Relaxed structures from a DFT study of the reaction Si-H* + SiH2(NEt2)2 → Si-SiH2(NEt2)* + HNEt2 (ligand exchange on a hydrogen-ended surface) on Si0.5Ge0.5(100)-(2×1), with one H on each dimer atom

They can include metastable forms and reference structures, such as a clean host or a free molecule. Learned potentials proposed many of the starting structures, and made any amorphous part.

A slab (C8Ge28H46N2Si29), relaxed in r2SCAN+rVV10 with the first 32 atoms held:
113
Lattice="11.0667 0 0 0 11.0667 0 0 0 30" pbc="T T F"
H 3.598 0.842 6.015
H 9.121 0.841 6.005
H 4.704 1.916 6.021
H 10.257 1.954 6.036
H 0.807 3.582 6.037
H 6.372 3.599 6.016
H 1.93 4.685 6.029
H 7.483 4.721 6.046
H 9.133 6.326 6.044
H 3.584 6.371 6
H 4.724 7.489 6.036
H 10.237 7.505 6.044
H 0.831 9.102 6.049
H 6.342 9.119 6.042
H 1.928 10.234 6.016
H 7.467 10.225 6.018
Ge 2.767 0 6.959
Ge 8.3 0 6.959
Si 0 2.767 6.959
Ge 5.533 2.767 6.959
Ge 2.767 5.533 6.959
Si 8.3 5.533 6.959
Si 0 8.3 6.959
Si 5.533 8.3 6.959
Si 1.383 1.383 8.343
Ge 6.917 1.383 8.343
Si 4.15 4.15 8.343
Ge 9.683 4.15 8.343
Si 1.383 6.917 8.343
Si 6.917 6.917 8.343
Ge 4.15 9.683 8.343
Ge 9.683 9.683 8.343
Si 2.721 2.808 9.674
Si 0.051 5.513 9.703
Ge 5.534 5.533 9.721
Ge 2.753 8.278 9.742
Si 8.259 8.301 9.688
Si 5.55 11.047 9.713
Ge 11.066 0.047 9.76
Ge 8.333 2.742 9.787
Ge 4.114 1.383 10.98
Ge 9.668 6.899 10.988
Si 1.365 4.128 11.139
Si 6.935 4.165 11.061
Si 1.395 9.702 11.056
Si 9.721 1.405 11.229
Ge 4.158 6.915 11.22
Ge 6.907 9.665 11.164
Ge 5.525 2.779 12.357
Si 8.289 5.539 12.361
Ge 11.052 8.328 12.364
Si 2.77 11.056 12.355
Si 0.039 2.769 12.593
Ge 2.724 5.491 12.622
Si 5.535 8.302 12.632
Ge 8.346 11.06 12.621
Si 1.465 1.288 13.825
Si 6.991 6.842 13.829
Si 4.082 9.766 13.832
Ge 6.828 1.433 13.902
Ge 9.635 4.239 13.875
Ge 1.28 6.987 13.933
Si 9.781 9.619 13.91
Ge 4.222 4.075 13.956
Si 5.015 0.441 15.094
Ge 3.281 2.153 15.142
Ge 7.76 3.308 15.141
Si 6.075 5.078 15.096
Si 10.507 6.076 15.143
Ge 8.784 7.802 15.112
Ge 2.265 8.877 15.125
Si 0.513 10.597 15.07
H 5.375 0.033 16.485
H 0.31 3.137 16.537
H 5.765 5.505 16.491
H 8.353 8.17 16.542
H 0.173 11.019 16.457
H 2.882 2.452 16.594
H 8.106 2.929 16.585
H 10.831 5.738 16.557
H 2.666 8.539 16.573
H 2.119 4.617 16.928
H 8.742 0.564 17.342
H 1.948 6.081 17.867
Si 10.921 3.302 17.95
H 9.545 3.867 18.006
C 2.108 4.997 17.954
H 4.254 5.23 18.045
C 8.929 0.173 18.346
H 1.654 1.25 18.306
H 9.612 10.393 18.253
H 3.672 3.665 18.638
C 3.459 4.736 18.606
N 1.003 4.364 18.654
H 7.985 10.864 18.749
N 10.769 1.814 18.784
H 0.648 11.009 18.882
C 0.885 1.001 19.045
C 9.502 1.266 19.245
H 8.78 2.084 19.317
H 10.255 6.337 19.269
H 0.79 7.045 19.502
H 3.494 5.118 19.628
C 0.077 6.323 19.904
C 0.669 4.918 19.963
H 9.624 0.872 20.263
C 1.455 1.2 20.445
H 11.016 4.24 20.436
H 2.315 0.547 20.612
H 1.775 2.235 20.575
H 1.552 4.912 20.614
H 10.859 6.662 20.903
H 0.71 0.975 21.211

A slab (C8Ge28H46N2Si29), relaxed in r2SCAN+rVV10 with the first 32 atoms held:
113
Lattice="11.0667 0 0 0 11.0667 0 0 0 30" pbc="T T F"
H 3.598 0.842 6.015
H 9.121 0.841 6.005
H 4.704 1.916 6.021
H 10.257 1.954 6.036
H 0.807 3.582 6.037
H 6.372 3.599 6.016
H 1.93 4.685 6.029
H 7.483 4.721 6.046
H 9.133 6.326 6.044
H 3.584 6.371 6
H 4.724 7.489 6.036
H 10.237 7.505 6.044
H 0.831 9.102 6.049
H 6.342 9.119 6.042
H 1.928 10.234 6.016
H 7.467 10.225 6.018
Ge 2.767 0 6.959
Ge 8.3 0 6.959
Si 0 2.767 6.959
Ge 5.533 2.767 6.959
Ge 2.767 5.533 6.959
Si 8.3 5.533 6.959
Si 0 8.3 6.959
Si 5.533 8.3 6.959
Si 1.383 1.383 8.343
Ge 6.917 1.383 8.343
Si 4.15 4.15 8.343
Ge 9.683 4.15 8.343
Si 1.383 6.917 8.343
Si 6.917 6.917 8.343
Ge 4.15 9.683 8.343
Ge 9.683 9.683 8.343
Si 2.726 2.807 9.675
Si 0.051 5.511 9.702
Ge 5.533 5.531 9.721
Ge 2.753 8.279 9.742
Si 8.258 8.305 9.686
Si 5.549 11.048 9.714
Ge 11.063 0.046 9.76
Ge 8.334 2.74 9.788
Ge 4.118 1.384 10.987
Ge 9.665 6.901 10.98
Si 1.367 4.125 11.135
Si 6.934 4.161 11.061
Si 1.393 9.703 11.056
Si 9.718 1.399 11.232
Ge 4.161 6.916 11.22
Ge 6.907 9.67 11.168
Ge 5.542 2.767 12.369
Si 8.28 5.549 12.351
Ge 11.052 8.321 12.361
Si 2.763 11.061 12.357
Si 0.04 2.764 12.585
Ge 2.728 5.488 12.616
Si 5.537 8.305 12.633
Ge 8.343 11.06 12.637
Si 1.46 1.287 13.838
Ge 9.631 4.243 13.84
Si 6.988 6.844 13.838
Si 4.078 9.77 13.824
Ge 6.839 1.435 13.945
Ge 4.229 4.073 13.944
Ge 1.285 6.983 13.928
Si 9.781 9.606 13.908
Si 5 0.436 15.103
Ge 3.279 2.169 15.149
Ge 7.779 3.341 15.149
Si 6.065 5.082 15.104
Si 10.513 6.056 15.128
Ge 8.792 7.789 15.119
Ge 2.267 8.874 15.12
Si 0.507 10.581 15.071
H 5.724 5.492 16.5
H 10.837 5.665 16.531
H 0.145 10.97 16.463
H 5.324 11.052 16.488
H 2.892 2.513 16.596
H 8.206 3.052 16.592
H 8.369 8.155 16.55
H 2.672 8.536 16.565
H 0.509 2.275 16.903
H 8.468 0.423 17.223
H 6.512 1.667 17.52
H 10.151 3.132 17.472
C 11.044 2.601 17.813
H 1.136 4.414 17.945
H 6.204 3.195 18.317
H 1.512 0.752 18.504
Si 8.987 0.893 18.548
C 6.533 2.163 18.495
N 10.61 1.443 18.584
C 0.87 3.567 18.581
H 9.015 4.697 18.782
H 1.8 3.091 18.896
H 4.538 1.502 19.009
N 7.912 2.167 18.965
H 0.348 10.605 18.97
C 0.611 0.592 19.109
H 7.298 4.882 19.143
C 5.549 1.461 19.425
H 0.362 3.948 19.47
H 9.008 10.783 19.467
H 5.821 0.411 19.552
C 8.257 4.564 19.556
C 8.218 3.114 20.031
H 5.522 1.926 20.411
H 9.193 2.847 20.447
H 8.496 5.23 20.387
C 0.911 0.829 20.584
H 1.203 1.862 20.772
H 1.717 0.174 20.925
H 7.493 3.016 20.85
H 0.024 0.616 21.185

A slab (C8Ge28H46N2Si29), relaxed in r2SCAN+rVV10 with the first 32 atoms held:
113
Lattice="11.0667 0 0 0 11.0667 0 0 0 30" pbc="T T F"
H 3.598 0.842 6.015
H 9.121 0.841 6.005
H 4.704 1.916 6.021
H 10.257 1.954 6.036
H 0.807 3.582 6.037
H 6.372 3.599 6.016
H 1.93 4.685 6.029
H 7.483 4.721 6.046
H 9.133 6.326 6.044
H 3.584 6.371 6
H 4.724 7.489 6.036
H 10.237 7.505 6.044
H 0.831 9.102 6.049
H 6.342 9.119 6.042
H 1.928 10.234 6.016
H 7.467 10.225 6.018
Ge 2.767 0 6.959
Ge 8.3 0 6.959
Si 0 2.767 6.959
Ge 5.533 2.767 6.959
Ge 2.767 5.533 6.959
Si 8.3 5.533 6.959
Si 0 8.3 6.959
Si 5.533 8.3 6.959
Si 1.383 1.383 8.343
Ge 6.917 1.383 8.343
Si 4.15 4.15 8.343
Ge 9.683 4.15 8.343
Si 1.383 6.917 8.343
Si 6.917 6.917 8.343
Ge 4.15 9.683 8.343
Ge 9.683 9.683 8.343
Si 2.725 2.808 9.675
Si 0.052 5.512 9.703
Ge 5.531 5.534 9.719
Ge 2.753 8.277 9.742
Si 8.259 8.303 9.688
Si 5.55 11.048 9.715
Ge 11.065 0.044 9.759
Ge 8.332 2.74 9.787
Ge 4.119 1.386 10.985
Ge 9.668 6.901 10.984
Si 1.369 4.127 11.137
Si 6.93 4.163 11.056
Si 1.395 9.701 11.056
Si 9.717 1.397 11.228
Ge 4.161 6.918 11.222
Ge 6.908 9.667 11.168
Si 8.28 5.542 12.347
Ge 5.532 2.779 12.368
Ge 11.054 8.324 12.365
Si 2.771 11.057 12.353
Si 0.037 2.762 12.578
Ge 2.728 5.492 12.62
Si 5.538 8.305 12.635
Ge 8.344 11.058 12.636
Si 1.46 1.284 13.82
Ge 9.632 4.238 13.84
Si 6.995 6.841 13.832
Si 4.083 9.773 13.831
Ge 6.831 1.439 13.928
Ge 1.285 6.985 13.933
Si 9.782 9.606 13.917
Ge 4.223 4.078 13.959
Si 5.004 0.449 15.105
Ge 3.264 2.164 15.145
Si 6.075 5.084 15.104
Si 10.516 6.047 15.126
Ge 8.797 7.779 15.121
Ge 2.271 8.875 15.122
Si 0.513 10.591 15.073
Ge 7.78 3.325 15.153
H 5.363 0.04 16.494
H 5.754 5.522 16.494
H 10.83 5.623 16.516
H 8.365 8.142 16.55
H 0.162 11.023 16.46
H 2.839 2.478 16.588
H 8.183 2.984 16.598
H 2.693 8.526 16.556
H 2.051 4.787 17.032
H 2.748 6.321 17.526
H 0.25 7.908 17.579
H 10.417 3.798 17.838
H 0.919 2.994 17.941
C 2.361 5.372 17.912
H 4.326 4.485 17.957
H 3.823 9.73 18.244
H 1.288 9.85 18.179
H 3.168 0.284 18.528
C 0.108 3.429 18.531
C 3.483 4.635 18.632
N 1.211 5.673 18.758
Si 0.63 7.279 18.88
C 3.236 10.339 18.935
H 3.164 3.65 18.978
H 10.734 2.625 19.124
C 1.84 9.757 19.118
C 0.605 4.541 19.449
H 3.832 5.205 19.497
N 1.834 8.346 19.486
H 10.467 7.147 19.718
H 1.292 10.367 19.852
H 3.782 10.401 19.879
H 10.834 4.924 20.035
H 1.316 4.115 20.17
H 3.636 8.197 20.557
C 2.566 7.996 20.699
H 2.478 6.914 20.831
H 2.22 9.784 21.895
C 2.077 8.704 21.958
H 1.014 8.514 22.121
H 2.627 8.349 22.831

A slab (C8Ge28H46N2Si29), relaxed in r2SCAN+rVV10 with the first 32 atoms held:
113
Lattice="11.0667 0 0 0 11.0667 0 0 0 30" pbc="T T F"
H 3.598 0.842 6.015
H 9.121 0.841 6.006
H 4.704 1.916 6.021
H 10.257 1.954 6.036
H 0.807 3.582 6.037
H 6.372 3.599 6.017
H 1.93 4.685 6.029
H 7.483 4.721 6.046
H 9.133 6.326 6.044
H 3.584 6.371 6
H 4.724 7.488 6.036
H 10.237 7.505 6.044
H 0.831 9.102 6.049
H 6.342 9.119 6.042
H 1.928 10.234 6.017
H 7.467 10.225 6.018
Ge 2.767 0 6.959
Ge 8.3 0 6.959
Si 0 2.767 6.959
Ge 5.533 2.767 6.959
Ge 2.767 5.533 6.959
Si 8.3 5.533 6.959
Si 0 8.3 6.959
Si 5.533 8.3 6.959
Si 1.383 1.383 8.343
Ge 6.917 1.383 8.343
Si 4.15 4.15 8.343
Ge 9.683 4.15 8.343
Si 1.383 6.917 8.343
Si 6.917 6.917 8.343
Ge 4.15 9.683 8.343
Ge 9.683 9.683 8.343
Si 2.724 2.806 9.676
Si 0.053 5.512 9.702
Ge 5.534 5.533 9.722
Ge 2.753 8.276 9.741
Si 8.258 8.303 9.688
Si 5.549 11.049 9.714
Ge 11.064 0.047 9.76
Ge 8.331 2.741 9.787
Ge 4.118 1.386 10.988
Ge 9.668 6.9 10.982
Si 1.37 4.128 11.138
Si 6.932 4.162 11.062
Si 1.396 9.701 11.053
Si 9.717 1.403 11.228
Ge 4.157 6.913 11.221
Ge 6.904 9.668 11.166
Ge 5.527 2.782 12.372
Si 8.288 5.541 12.351
Ge 11.052 8.326 12.359
Si 2.77 11.051 12.354
Si 0.04 2.766 12.584
Ge 2.728 5.488 12.627
Si 5.532 8.304 12.631
Ge 8.34 11.063 12.628
Si 1.462 1.284 13.818
Si 6.989 6.841 13.82
Si 4.08 9.766 13.836
Ge 6.827 1.435 13.924
Ge 9.637 4.241 13.86
Ge 1.281 6.989 13.927
Si 9.778 9.616 13.903
Ge 4.221 4.075 13.973
Si 5.003 0.442 15.105
Ge 3.264 2.153 15.148
Si 6.08 5.087 15.101
Si 10.506 6.078 15.128
Ge 8.78 7.799 15.103
Ge 2.259 8.875 15.121
Si 0.508 10.593 15.067
Ge 7.774 3.32 15.15
H 5.357 0.028 16.497
H 2.361 5.107 16.546
H 5.794 5.535 16.492
H 10.82 5.728 16.541
H 8.351 8.162 16.534
H 0.164 11.006 16.462
H 2.828 2.439 16.592
H 8.167 2.969 16.595
H 2.647 8.528 16.564
H 0.552 3.668 17.076
H 5.128 7.767 17.227
H 4.31 4.271 17.794
Si 2.96 4.89 17.896
H 0.57 2.273 18.129
C 0.595 3.371 18.128
C 5.063 8.031 18.286
H 9.519 3.524 18.411
H 4.399 8.893 18.376
H 1.268 6.947 18.47
H 6.055 8.342 18.623
N 1.85 3.848 18.686
N 3.25 6.359 18.727
H 10.41 5.002 18.805
C 10.437 3.911 18.858
H 2.347 8.247 18.919
H 5.276 6.016 18.999
H 3.707 1.836 19.105
C 4.569 6.844 19.107
C 2.119 7.192 19.117
H 2.095 1.144 19.31
C 2.831 1.815 19.757
C 2.268 3.222 19.936
H 10.44 3.625 19.911
H 4.574 7.114 20.172
H 3.028 3.862 20.4
H 1.428 3.201 20.641
C 1.709 7.013 20.575
H 3.128 1.391 20.719
H 1.389 5.985 20.752
H 0.885 7.683 20.831
H 2.54 7.233 21.248

A slab (C4Ge28H35NSi29), relaxed in r2SCAN+rVV10 with the first 32 atoms held:
97
Lattice="11.0667 0 0 0 11.0667 0 0 0 30" pbc="T T F"
H 3.598 0.842 6.015
H 9.121 0.841 6.005
H 4.704 1.916 6.021
H 10.257 1.954 6.036
H 0.807 3.582 6.037
H 6.372 3.599 6.017
H 1.93 4.685 6.029
H 7.483 4.721 6.046
H 9.133 6.326 6.044
H 3.584 6.371 6
H 4.724 7.489 6.036
H 10.237 7.505 6.044
H 0.831 9.102 6.049
H 6.342 9.119 6.042
H 1.928 10.234 6.017
H 7.467 10.225 6.018
Ge 2.767 0 6.959
Ge 8.3 0 6.959
Si 0 2.767 6.959
Ge 5.533 2.767 6.959
Ge 2.767 5.533 6.959
Si 8.3 5.533 6.959
Si 0 8.3 6.959
Si 5.533 8.3 6.959
Si 1.383 1.383 8.343
Ge 6.917 1.383 8.343
Si 4.15 4.15 8.343
Ge 9.683 4.15 8.343
Si 1.383 6.917 8.343
Si 6.917 6.917 8.343
Ge 4.15 9.683 8.343
Ge 9.683 9.683 8.343
Si 2.725 2.807 9.676
Si 0.054 5.512 9.701
Ge 5.532 5.534 9.721
Ge 2.753 8.278 9.741
Si 8.259 8.303 9.688
Si 5.549 11.047 9.714
Ge 11.064 0.046 9.761
Ge 8.331 2.741 9.786
Ge 4.119 1.383 10.985
Ge 9.67 6.9 10.981
Si 1.369 4.13 11.137
Si 6.931 4.162 11.06
Si 1.395 9.7 11.055
Si 9.713 1.4 11.229
Ge 4.16 6.92 11.222
Ge 6.904 9.666 11.169
Si 8.283 5.544 12.347
Ge 5.532 2.776 12.368
Ge 11.051 8.325 12.364
Si 2.769 11.055 12.353
Si 0.035 2.767 12.577
Ge 2.73 5.493 12.622
Si 5.536 8.303 12.641
Ge 8.336 11.062 12.635
Si 1.46 1.291 13.814
Ge 9.627 4.239 13.846
Si 6.99 6.829 13.829
Si 4.079 9.773 13.838
Ge 6.826 1.439 13.936
Ge 1.283 6.988 13.934
Si 9.776 9.611 13.909
Ge 4.236 4.085 13.954
Si 4.99 0.455 15.11
Ge 3.257 2.181 15.141
Si 6.068 5.095 15.139
Si 10.512 6.053 15.13
Ge 8.788 7.785 15.112
Ge 2.255 8.889 15.124
Si 0.502 10.602 15.064
Ge 7.772 3.33 15.159
H 5.337 0.037 16.501
H 10.836 5.649 16.53
H 8.362 8.153 16.544
H 0.159 11.015 16.458
H 2.806 2.481 16.579
H 8.204 2.98 16.595
H 2.643 8.571 16.578
H 2.706 6.019 16.705
H 4.919 7.287 17.01
Si 5.383 5.888 17.245
H 2.076 4.572 17.467
H 5.291 2.57 17.602
C 2.711 5.45 17.642
N 4.071 5.001 17.909
H 6.538 5.923 18.183
H 1.104 6.623 18.501
C 5.385 3.013 18.597
H 6.336 3.547 18.642
C 2.119 6.307 18.754
H 3.283 3.343 18.864
C 4.209 3.93 18.888
H 2.728 7.2 18.912
H 5.429 2.204 19.328
H 2.076 5.753 19.694
H 4.3 4.326 19.911

A slab (C4Ge28H35NSi29), relaxed in r2SCAN+rVV10 with the first 32 atoms held:
97
Lattice="11.0667 0 0 0 11.0667 0 0 0 30" pbc="T T F"
H 3.598 0.842 6.015
H 9.121 0.841 6.005
H 4.704 1.916 6.021
H 10.257 1.954 6.036
H 0.807 3.582 6.037
H 6.372 3.599 6.017
H 1.93 4.685 6.029
H 7.483 4.721 6.046
H 9.133 6.326 6.044
H 3.584 6.371 6
H 4.724 7.489 6.036
H 10.237 7.505 6.044
H 0.831 9.102 6.049
H 6.342 9.119 6.042
H 1.928 10.234 6.017
H 7.467 10.225 6.018
Ge 2.767 0 6.959
Ge 8.3 0 6.959
Si 0 2.767 6.959
Ge 5.533 2.767 6.959
Ge 2.767 5.533 6.959
Si 8.3 5.533 6.959
Si 0 8.3 6.959
Si 5.533 8.3 6.959
Si 1.383 1.383 8.343
Ge 6.917 1.383 8.343
Si 4.15 4.15 8.343
Ge 9.683 4.15 8.343
Si 1.383 6.917 8.343
Si 6.917 6.917 8.343
Ge 4.15 9.683 8.343
Ge 9.683 9.683 8.343
Si 2.726 2.806 9.676
Si 0.054 5.512 9.7
Ge 5.532 5.534 9.722
Ge 2.754 8.277 9.74
Si 8.259 8.304 9.689
Si 5.549 11.048 9.715
Ge 11.063 0.046 9.761
Ge 8.329 2.742 9.786
Ge 4.12 1.385 10.988
Ge 9.671 6.899 10.98
Si 1.368 4.129 11.136
Si 6.932 4.163 11.062
Si 1.396 9.7 11.052
Si 9.71 1.4 11.228
Ge 4.162 6.922 11.222
Ge 6.904 9.667 11.17
Si 8.286 5.544 12.347
Ge 5.533 2.779 12.374
Ge 11.053 8.325 12.36
Si 2.771 11.051 12.351
Si 0.031 2.766 12.576
Ge 2.729 5.496 12.618
Si 5.538 8.305 12.643
Ge 8.334 11.063 12.638
Si 1.454 1.284 13.804
Ge 9.628 4.239 13.85
Si 6.99 6.825 13.826
Si 4.081 9.775 13.844
Ge 6.823 1.44 13.944
Ge 1.284 6.989 13.93
Si 9.777 9.609 13.906
Ge 4.23 4.09 13.957
Si 4.983 0.461 15.119
Ge 3.244 2.181 15.128
Si 6.06 5.1 15.147
Si 10.518 6.053 15.132
Ge 8.791 7.784 15.11
Ge 2.258 8.882 15.125
Si 0.504 10.597 15.063
Ge 7.767 3.336 15.163
H 5.324 0.051 16.514
H 10.856 5.65 16.53
H 8.372 8.164 16.539
H 0.159 11.013 16.455
H 2.762 2.501 16.551
H 8.196 2.989 16.601
H 2.644 8.55 16.576
H 2.91 5.702 16.928
H 5.088 7.437 16.9
Si 5.596 6.075 17.245
H 5.766 2.859 17.998
H 2.618 4.342 17.984
C 3.041 5.353 17.961
H 6.88 6.184 17.989
N 4.467 5.304 18.272
H 4.076 2.538 18.397
H 1.208 6.279 18.652
C 5.019 2.917 18.794
H 2.652 7.291 18.83
C 2.272 6.271 18.902
C 4.877 4.35 19.295
H 5.334 2.252 19.602
H 5.83 4.685 19.713
H 2.373 5.943 19.938
H 4.152 4.386 20.117

A slab (C4Ge28H35NSi29), relaxed in r2SCAN+rVV10 with the first 32 atoms held:
97
Lattice="11.0667 0 0 0 11.0667 0 0 0 30" pbc="T T F"
H 3.598 0.842 6.015
H 9.121 0.841 6.005
H 4.704 1.916 6.021
H 10.257 1.954 6.036
H 0.807 3.582 6.037
H 6.372 3.599 6.017
H 1.93 4.685 6.029
H 7.483 4.721 6.046
H 9.133 6.326 6.044
H 3.584 6.371 6
H 4.724 7.489 6.036
H 10.237 7.505 6.044
H 0.831 9.102 6.049
H 6.342 9.119 6.042
H 1.928 10.234 6.017
H 7.467 10.225 6.018
Ge 2.767 0 6.959
Ge 8.3 0 6.959
Si 0 2.767 6.959
Ge 5.533 2.767 6.959
Ge 2.767 5.533 6.959
Si 8.3 5.533 6.959
Si 0 8.3 6.959
Si 5.533 8.3 6.959
Si 1.383 1.383 8.343
Ge 6.917 1.383 8.343
Si 4.15 4.15 8.343
Ge 9.683 4.15 8.343
Si 1.383 6.917 8.343
Si 6.917 6.917 8.343
Ge 4.15 9.683 8.343
Ge 9.683 9.683 8.343
Si 2.724 2.808 9.674
Si 0.052 5.513 9.704
Ge 5.531 5.534 9.72
Ge 2.752 8.278 9.742
Si 8.261 8.301 9.688
Si 5.551 11.047 9.714
Ge 11.065 0.046 9.76
Ge 8.332 2.74 9.786
Ge 4.118 1.386 10.982
Ge 9.668 6.901 10.988
Si 1.37 4.129 11.137
Si 6.931 4.163 11.056
Si 1.394 9.701 11.058
Si 9.717 1.4 11.229
Ge 4.159 6.918 11.222
Ge 6.908 9.664 11.167
Si 8.281 5.539 12.349
Ge 5.532 2.778 12.363
Ge 11.053 8.325 12.371
Si 2.77 11.059 12.35
Si 0.037 2.768 12.58
Ge 2.728 5.492 12.624
Si 5.538 8.303 12.636
Ge 8.344 11.057 12.632
Si 1.461 1.289 13.817
Ge 9.641 4.252 13.846
Si 6.992 6.832 13.832
Si 4.083 9.775 13.828
Ge 6.83 1.436 13.92
Ge 1.276 6.98 13.94
Si 9.78 9.61 13.919
Ge 4.228 4.076 13.957
Si 5 0.453 15.102
Ge 3.262 2.17 15.145
Ge 7.789 3.313 15.146
Si 6.083 5.069 15.108
Ge 8.798 7.773 15.111
Ge 2.267 8.88 15.115
Si 0.513 10.599 15.071
Si 10.532 6.041 15.185
H 5.354 0.038 16.492
H 5.767 5.489 16.505
H 8.334 8.144 16.531
H 0.179 11.026 16.462
H 2.836 2.491 16.586
H 8.176 2.95 16.588
H 2.693 8.563 16.56
H 2.703 5.495 16.845
H 0.546 3.944 17.218
Si 10.894 5.236 17.374
H 10.594 8.591 17.527
H 9.528 4.978 17.906
C 2.888 5.451 17.923
H 3.942 5.682 18.08
H 2.709 4.429 18.257
H 2.307 7.46 18.339
N 0.6 6.243 18.533
C 10.918 8.642 18.569
H 0.855 9.068 18.587
C 2.034 6.451 18.675
H 10.255 9.334 19.092
H 9.829 6.915 19.243
C 10.866 7.26 19.211
H 2.279 6.407 19.746
H 0.14 7.325 20.253

A slab (C4Ge28H35NSi29), relaxed in r2SCAN+rVV10 with the first 32 atoms held:
97
Lattice="11.0667 0 0 0 11.0667 0 0 0 30" pbc="T T F"
H 3.598 0.842 6.015
H 9.121 0.841 6.006
H 4.704 1.916 6.021
H 10.257 1.954 6.036
H 0.807 3.582 6.037
H 6.372 3.599 6.017
H 1.93 4.685 6.029
H 7.483 4.721 6.046
H 9.133 6.326 6.044
H 3.584 6.371 6
H 4.724 7.488 6.036
H 10.237 7.505 6.044
H 0.831 9.102 6.049
H 6.342 9.119 6.042
H 1.928 10.234 6.017
H 7.467 10.225 6.018
Ge 2.767 0 6.959
Ge 8.3 0 6.959
Si 0 2.767 6.959
Ge 5.533 2.767 6.959
Ge 2.767 5.533 6.959
Si 8.3 5.533 6.959
Si 0 8.3 6.959
Si 5.533 8.3 6.959
Si 1.383 1.383 8.343
Ge 6.917 1.383 8.343
Si 4.15 4.15 8.343
Ge 9.683 4.15 8.343
Si 1.383 6.917 8.343
Si 6.917 6.917 8.343
Ge 4.15 9.683 8.343
Ge 9.683 9.683 8.343
Si 2.725 2.806 9.676
Si 0.054 5.512 9.7
Ge 5.532 5.534 9.722
Ge 2.754 8.277 9.74
Si 8.258 8.304 9.69
Si 5.549 11.048 9.715
Ge 11.063 0.046 9.761
Ge 8.329 2.741 9.786
Ge 4.12 1.384 10.988
Ge 9.67 6.899 10.981
Si 1.368 4.129 11.136
Si 6.931 4.162 11.062
Si 1.396 9.699 11.053
Si 9.71 1.4 11.228
Ge 4.162 6.921 11.222
Ge 6.903 9.667 11.171
Si 8.286 5.543 12.348
Ge 5.532 2.779 12.374
Ge 11.052 8.326 12.361
Si 2.771 11.05 12.352
Si 0.032 2.766 12.576
Ge 2.728 5.495 12.618
Si 5.537 8.305 12.643
Ge 8.334 11.063 12.638
Si 1.455 1.284 13.804
Si 6.989 6.825 13.825
Si 4.081 9.774 13.845
Ge 6.823 1.441 13.944
Ge 9.627 4.239 13.851
Ge 1.283 6.988 13.931
Si 9.776 9.609 13.907
Ge 4.23 4.09 13.957
Si 4.984 0.46 15.118
Ge 3.246 2.18 15.129
Si 6.06 5.101 15.146
Si 10.516 6.054 15.132
Ge 8.789 7.785 15.11
Ge 2.257 8.883 15.126
Si 0.504 10.597 15.063
Ge 7.765 3.337 15.166
H 5.326 0.053 16.514
H 10.853 5.651 16.53
H 8.371 8.164 16.539
H 0.16 11.015 16.456
H 2.767 2.495 16.554
H 8.192 2.991 16.605
H 2.642 8.552 16.577
H 2.885 5.695 16.906
H 5.052 7.434 16.872
Si 5.569 6.08 17.235
H 2.601 4.323 17.95
C 3.012 5.34 17.937
H 5.782 2.88 18.043
H 6.843 6.206 17.993
N 4.437 5.305 18.256
H 4.089 2.539 18.411
H 1.162 6.232 18.623
C 5.018 2.937 18.823
H 2.587 7.267 18.815
C 2.224 6.24 18.879
C 4.844 4.375 19.301
H 5.325 2.289 19.647
H 5.785 4.731 19.73
H 2.324 5.909 19.914
H 4.105 4.411 20.11

A slab (C4Ge28H35NSi29), relaxed in r2SCAN+rVV10 with the first 32 atoms held:
97
Lattice="11.0667 0 0 0 11.0667 0 0 0 30" pbc="T T F"
H 3.598 0.842 6.015
H 9.121 0.841 6.005
H 4.704 1.916 6.021
H 10.257 1.954 6.036
H 0.807 3.582 6.037
H 6.372 3.599 6.017
H 1.93 4.685 6.029
H 7.483 4.721 6.046
H 9.133 6.326 6.044
H 3.584 6.371 6
H 4.724 7.489 6.036
H 10.237 7.505 6.044
H 0.831 9.102 6.049
H 6.342 9.119 6.042
H 1.928 10.234 6.017
H 7.467 10.225 6.018
Ge 2.767 0 6.959
Ge 8.3 0 6.959
Si 0 2.767 6.959
Ge 5.533 2.767 6.959
Ge 2.767 5.533 6.959
Si 8.3 5.533 6.959
Si 0 8.3 6.959
Si 5.533 8.3 6.959
Si 1.383 1.383 8.343
Ge 6.917 1.383 8.343
Si 4.15 4.15 8.343
Ge 9.683 4.15 8.343
Si 1.383 6.917 8.343
Si 6.917 6.917 8.343
Ge 4.15 9.683 8.343
Ge 9.683 9.683 8.343
Si 2.725 2.808 9.673
Si 0.051 5.512 9.704
Ge 5.53 5.534 9.718
Ge 2.753 8.279 9.743
Si 8.261 8.303 9.687
Si 5.551 11.046 9.715
Ge 11.065 0.044 9.76
Ge 8.333 2.74 9.788
Ge 4.118 1.386 10.982
Ge 9.667 6.902 10.987
Si 1.369 4.126 11.136
Si 6.929 4.164 11.055
Si 1.395 9.701 11.059
Si 9.717 1.397 11.23
Ge 4.163 6.919 11.223
Ge 6.911 9.665 11.168
Si 8.273 5.546 12.347
Ge 5.536 2.774 12.363
Ge 11.056 8.321 12.37
Si 2.767 11.063 12.352
Si 0.037 2.764 12.581
Ge 2.73 5.489 12.619
Si 5.543 8.304 12.638
Ge 8.347 11.054 12.638
Si 1.459 1.289 13.828
Ge 9.633 4.251 13.829
Si 6.996 6.838 13.846
Si 4.085 9.778 13.82
Ge 6.833 1.436 13.928
Ge 1.28 6.972 13.937
Si 9.787 9.605 13.922
Ge 4.229 4.075 13.951
Si 5 0.451 15.103
Ge 3.265 2.173 15.148
Ge 7.788 3.321 15.148
Si 6.074 5.073 15.111
Ge 8.812 7.771 15.127
Ge 2.277 8.873 15.106
Si 0.519 10.588 15.078
Si 10.531 6.026 15.172
H 5.349 0.032 16.493
H 5.731 5.489 16.505
H 2.727 8.559 16.541
H 0.185 10.993 16.476
H 2.85 2.507 16.589
H 8.19 2.97 16.59
H 8.369 8.147 16.552
H 0.441 3.693 16.913
H 2.629 5.413 16.926
Si 11.008 5.056 17.267
H 9.733 4.955 18.026
C 2.509 5.761 17.96
H 2.942 6.769 17.981
H 10.808 8.248 18.071
N 1.086 5.824 18.279
H 1.44 8.589 18.41
H 4.337 4.814 18.633
H 2.882 3.822 18.832
C 0.517 8.196 18.84
C 3.277 4.837 18.895
C 0.695 6.761 19.324
H 0.223 8.851 19.663
H 10.828 6.41 19.771
H 3.192 5.169 19.932
H 1.447 6.729 20.121
